Computed values

- methylated a-SiO2 (SiOCH model) with 2.8 Si-CH3 and 1.4 OH per nm², reaction O-H* + AlHMe2 → O-AlMe2* + H2 (AlHMe2 = hydridodimethylaluminium), 1.45 nm² cell, gas at 10 Pa: transition-state theory on optB88-vdW//r²SCAN+rVV10 (remark: r2SCAN+rVV10 missed its lab check on sticking probabilities; one patch of a glass that a learned potential made; the slab may have a lower form) kB T² d ln k/dT for the reaction from the adsorbed state at 250 °C 0.28 eV, log10 of the forward rate constant from the adsorbed state (s⁻¹) at 250 °C 10.1, log10 of the backward rate constant (s⁻¹) at 250 °C -1.2, log10 of the reaction probability at 250 °C 0.0
- gas-phase dissociative electron attachment e⁻ + Co(tBu-dad) → Co⁻ + tBu-dad, tBu-dad: 1,4-di-tert-butyl-1,4-diazabutadiene: r²SCAN-D4//ωB97X-D3(BJ) (remark: not checked against measurements; a ground state's spin is unsure) minimum energy thermochemically required for the reaction at 0 K 1.44 eV
- Al2Ca (Fd-3m), antisite disorder, long-range order parameter 0.01, where 1 is ordered and 0 random, atoms at rest, averaged over directions: PBEsol + Kubo-Greenwood (remark: not checked against measurements; the lattice partly rebuilt itself on relaxing; a cell changed shape, which a film might not allow) ρ_res 149 uOhm cm
- adlayer of H atoms on Mo/Si-terminated t-MoSi2(110), 1.25 nm² cell: r²SCAN+rVV10//rev-vdW-DF2 (remark: not checked against measurements; the surface itself rearranges) average formation energy per adsorbed species at 16.8 per square nanometre, relative to H2 in the gas phase -0.19 eV
- RuAl (Pm-3m), in biaxial tension in (111), equal strains in the plane, free along its normal: RPBE (remark: past the first instability in r2SCAN) true stress averaged over the two in-plane directions at ε_biax = 22% 31.3 GPa, true stress averaged over the two in-plane directions at ε_biax = 24% 30.5 GPa
- Si-doped antipolar orthorhombic Pbca Hf0.5Zr0.5O2 with 6.25% of the cation sites occupied by Si, clamped to the polar phase's (111) plane at -1% biaxial strain, in its own lowest orientation, one quasi-random Hf15Zr15Si2O64 cell: DFT (LDA) (remark: not checked against measurements) calculated electronic band gap (counting any defect levels) 3.61 eV
- adsorbed B2H6 on hydroxylated bixbyite-type Y2O3(111), 3.1 bridging OH/nm², coverage 0.52 per nm², reacted: split into BH4 (on Y) and BH2 (on O), 2 B-H bonds opened: r²SCAN+rVV10 (remark: not checked against measurements; other products may be lower) energy of reactive adsorption from the gas phase, negative for exothermic adsorption -2.52 eV
- bimolecular gas-phase exchange RuOF4 + AlH3 → RuH(O)F3 + AlH2F: ωB97X-D3(BJ) Al-F bond length in the second product (bond formed by the reaction) 1.66 Å, MBO(Al–F) for the new bond in the second product 1.08, Hirshfeld charge on Al in the second product 0.61 e